MoH2Cp2 adsorbed on Mo(110) precovered with 11.4 H per nm², 1.75 nm² cell | r2SCAN+rVV10//rev-vdW-DF2 (remark: the same calculation in rev-vdW-DF2 missed its lab check on clean surfaces; an adsorbate's ring lies on the surface, and has nearly left its metal; an adsorbed state may be short-lived; it may split as it lands) | change in adsorption energy relative to the clean surface (positive = weaker binding) 1.08 eV
atomic I coadsorbed with Cp on Rh(111) (Cp preadsorbed at 1.9 per nm²), 1.57 nm² cell | rev-vdW-DF2 (remark: this method missed its lab check on clean surfaces; the clean surface's cell may differ in width) | change in adsorption energy relative to the clean surface (positive = weaker binding) 0.07 eV
Ni(iPr-dad)2 adsorbed on Al/Ni-terminated NiAl(110) precovered with 21.9 Ni per nm², 1.64 nm² cell, iPr-dad: 1,4-diisopropyl-1,4-diazabutadiene | rev-vdW-DF2 (remark: this method missed its lab check on clean surfaces; it binds differently on the clean surface) | change in adsorption energy relative to the clean surface (positive = weaker binding) -1.67 eV
CH3O coadsorbed with acac on Ru(0001) (acac preadsorbed at 2.5 nm⁻²), 1.59 nm² cell, acac: acetylacetonate | RPBE//rev-vdW-DF2 (remark: the same calculation in rev-vdW-DF2 missed its lab check on clean surfaces; the clean surface's cell may differ in width) | change in adsorption energy relative to the clean surface (positive = weaker binding) 0.36 eV
Ti(CH3CH(CH3)O)4 adsorbed on Si-terminated C54-TiSi2(111) precovered with 8.8 Si per nm², 1.82 nm² cell | r2SCAN+rVV10//rev-vdW-DF2 (remark: the same calculation in rev-vdW-DF2 missed its lab check on clean surfaces; the search may have missed a lower arrangement of the layer; the clean surface was searched harder than the layer; it binds differently on the clean surface) | change in adsorption energy relative to the clean surface (positive = weaker binding) 0.19 eV
Si2H6 on the Si-terminated (10-12) surface of NbSi2 precovered with 9.1 Cl/nm², 1.53 nm² cell | optB88-vdW//rev-vdW-DF2 (remark: the same calculation in rev-vdW-DF2 missed its lab check on clean surfaces; the surface itself rearranges; the layer rearranges into a lower form than its reference; an adsorbed state may be short-lived; it may split as it lands; the layer has a lower arrangement that the search missed; the search may have missed a lower arrangement of the layer; may include a further rebuilding of the surface; it binds differently on the clean surface) | change in adsorption energy relative to the clean surface (positive = weaker binding) 0.38 eV
adsorbed AlH(CH3)2 on the Al-terminated (110) surface of Al3Ti at a preadsorbed Al coverage of 17.1 atoms nm⁻², 1.4 nm² cell | r2SCAN+rVV10//rev-vdW-DF2 (remark: the same calculation in rev-vdW-DF2 missed its lab check on clean surfaces; an adsorbed state may be short-lived) | change in adsorption energy relative to the clean surface (positive = weaker binding) 0.39 eV
H2* on Si-terminated RhSi(011) (MnP prototype, b < a < c) at a preadsorbed Cl coverage of 8.8 nm⁻², 1.58 nm² cell | RPBE//rev-vdW-DF2 (remark: the same calculation in rev-vdW-DF2 missed its lab check on clean surfaces; it binds differently on the clean surface) | change in adsorption energy relative to the clean surface (positive = weaker binding) 0.18 eV